First-principles data

Si(100)-(2×1):F with one F per dimer atom, etch step (*Si)2(*SiF)SiF + F2(g) → (*Si)2SiF2 + *SiF2 (F2 breaking the Si-Si dimer bond; biaxially strained by +2%), cell area 1.23 nm²; rev-vdW-DF2//r2SCAN+rVV10 (remark: not checked against measurements); relative energy of the product (separated reactants = 0) -8.09 eV
the reaction CCHCHCCHC* → CHCCHCHC* + C* on Rh(111) precovered with 3.0 I per nm², 1.01 nm² cell; rev-vdW-DF2 (remark: not checked against measurements); ΔrE for separately adsorbed species 0.00 eV
Si0.5Ge0.5(100)-(2×1) with its dimer atoms each bearing one Cl, etch step (*Si)2(*SiCl)GeCl + H(g) → (*Si)2GeHCl + *SiCl• (H• breaking the Ge-Si dimer bond, from the Ge side), initial bond lengths at one Ge site: Ge–Cl 2.16 Å, Ge–Si 2.40, 2.41, 2.46 Å, cell area 1.22 nm²; RPBE//r2SCAN+rVV10 (remark: not checked against measurements; one random arrangement of the alloy); ΔE_rxn (separated reactants → product, most favourable site found) -0.84 eV
OH-terminated amorphous Al2O3 (7.2 OH nm⁻²), reaction HfCpCl3 → Hf(C5H5)Cl2* + Cl* (with one of the surface's OH pulled off it and onto the Hf in the product's settled form; HfCpCl3 = trichloro(cyclopentadienyl)hafnium), surface cell area 1.11 nm²; ωB97M-V//r2SCAN+rVV10 (remark: not checked against measurements; one patch of a glass that a learned potential made; other bonds change too; the slab has a lower form); reaction energy before product desorption, relative to the separated reactants, with the surface annealed -1.53 eV
amorphous SiO2 with 4.1 OH per nm², reaction O-H* + Ru(tmm)(CO)3 → O-Ru(CO)3(tmm·H)* (Ru(tmm)(CO)3 = tricarbonyl(trimethylenemethane)ruthenium) at a full inhibitor layer of benzotriazole (bound by benzotriazole + OH* → C6H4N3* + H2O; 2.1 per nm²), less one molecule per cell,, 1.45 nm² cell; optB88-vdW//r2SCAN+rVV10 (remark: not checked against measurements; one patch of a glass that a learned potential made; the reference layer relaxed to a lower form; the slab has a lower form); energy of the adsorbed products relative to the separated reactants -0.93 eV
adsorbed H2O + adsorbed Cl → adsorbed HCl + adsorbed OH on Al-terminated Al3Ti(110); rev-vdW-DF2 (remark: not checked against measurements); ΔrE for separately adsorbed species 0.40 eV
dissociation step *cyclo[CH(SiCl)CHCHCHCH] → *C5H5 + *SiCl on MoSi2(10-11) (hexagonal, Si-terminated); optB88-vdW//rev-vdW-DF2 (remark: not checked against measurements); ΔrE for separately adsorbed species 0.42 eV
Al2SiO5 in the amorphous state, reaction Al-O + HF → Al-F + H-O of one molecule with one Al-O bond, minimum over the sampled bonds of this type; r2SCAN+rVV10 (remark: this method missed its lab check on reaction energies; a learned potential made the glass; the search is unsure in glasses with a metal; the attacked bond doesn't fully break); energy of reaction from the separated gas molecule and glass, negative when energetically favored -2.15 eV